DFT results

## SnBr3 in No. 148
PET-OMAD-S+D3(BJ) (machine-learned potential) results
V/N: 35.4 A^3/atom

## RhSi2 in No. 225
HSE results
ΔHf: -0.61 eV per atom

## MnP-type RuP
PET-OMat-S (machine-learned potential) results
V/N: 13.6 A^3/atom

## Sc2PdSi2 in C2/m
r²SCAN results
length of lattice vector a: 10.09 Å
lattice parameter b: 4.064 Å
unit cell dimension c: 9.540 Å
mass density: 4.855 g/cm³
mean nearest-neighbour (NN) spacing: 2.555 Å
cell angle beta (conventional cell): 118.0 deg

## Lu in No. 194, uniaxial strain ∥ [11-20]: +1.5%
r²SCAN results
remark: without LO-TO splitting
maximum zone-center phonon frequency (no LO-TO splitting): 128 cm^-1

## CeSeF in No. 194
SevenNet-l3i5 (machine-learned potential) results
lowest optical phonon frequency at Γ (imaginary shown as negative): 68.78 cm^-1

## NiV2TiSi2 in No. 166, -4.5% biaxial strain in (0001), no Poisson relaxation
r²SCAN results
mean nearest-neighbour (NN) spacing: 2.371 Å
shortest bond length from Ti to its first coordination sphere: 2.536 Å
distance from Ti to its farthest first-shell neighbor: 2.831 Å

## chalcopyrite AgAlSe2 in I-42d, -0.8% uniaxial strain along [110]
GGA-PBEsol results
onset of the high-absorption region (α ≥ 10/μm): 2.662 eV
optical reflectance for 589 nm light: 26.23 %
refractive index at 589 nm: 3.082
extinction coefficient k at 589 nm: 0.218
refractive index at 193 nm: 2.030
extinction coefficient k at 193 nm: 2.077
observed: unstrained AgAlSe2 (chalcopyrite, I-42d): refractive index 2.47

## Cu3Bi3Te5Se in Cm
GGA-PBEsol results
remark: doubtful: the gap is so narrow that the bands may be crossed or inverted
theoretical min. direct gap: 0.101 eV

## BiSbS4 in No. 1, ordered, space group P1, 50% unlike pairs
PET-OMAD-S+D3(BJ) (machine-learned potential) results
energy relative to the ordered Cm structure: 1.123 meV per atom

## GaTi3N2 in No. 194, at 7.5 gigapascals
r²SCAN results
electronic density of states near the Fermi level (within about 0.4 eV): 0.452 states/eV per atom

## Ge2Ga2Te5 in No. 164, +1% biaxial strain in (0001), no Poisson relaxation
optB88-vdW results
electronic density of states near the Fermi level (within about 0.2 eV): 0.338 states/eV per atom

## PdPt2Co in No. 123
GGA-PBEsol results
magnetization M: 0.71 μ_B/atom

## GaCoAu4 in No. 65
HSE12 results
V/N: 16.4 A^3/atom

## Mo3NbSe7Te in No. 156
r2SCAN+D3(BJ) results
length of lattice vector a: 3.372 Å
unit cell dimension c: 26.08 Å
mass density: 6.864 g/cm³
mean nearest-neighbour (NN) spacing: 2.561 Å

## C16Co2F24Se8 in No. 2, cell parameters taken from C16Co2F24S8
rVV10 results
magnetization M: 0.04 μ_B/atom

## ScAuAg in P4/mmm
HSE results
remark: doubtful: it includes the strain energy of another functional's geometry
ΔHf: -0.60 eV per atom

## Ni4SrO8 in No. 166
PBEsol+DMFT results
largest paramagnetic-state d-shell local moment at long times: 1.747 μB
largest instantaneous d-electron local moment: 1.822 μB

## AlHgAg2Sc4 in No. 166, cell parameters taken from Sc4Ag2ZnAl
HSE results
remark: doubtful: differences from other cells or methods may come from unequal k-meshes, smearings or other settings
single-crystal elastic constant C44: 35.11 GPa

## V2TiBaO8 in No. 164
GGA-PBEsol results
single-crystal elastic constant C33: 101.5 GPa
single-crystal elastic constant C44: 29.83 GPa
isotropic Poisson ratio (VRH): 0.308
longitudinal sound speed in the polycrystalline material: 5.686 km/s
polycrystalline transverse sound velocity: 2.995 km/s
ΘD (elastic): 401.2 K

## PtAlO4 in P-421m
PET-OMAD-S (machine-learned potential) results
energy relative to the ordered I41md structure: 2.118 meV per atom

## SbSO in No. 139, at 4 gigapascals
r²SCAN results
V/N: 16.6 A^3/atom

## VCdO3 in No. 140
r²SCAN results
electronic density of states near the Fermi level (within about 0.2 eV): 0.346 states/eV per atom
spin polarization near EF: 99.99 %
highest spin magnetic moment among all atomic sites: 1.045 μB

## InMoNbC in No. 164
PBEsol+DMFT results
largest paramagnetic-state d-shell local moment at long times: 0.102 μB
largest instantaneous d-electron local moment: 1.755 μB
QP mass enhancement: 1.092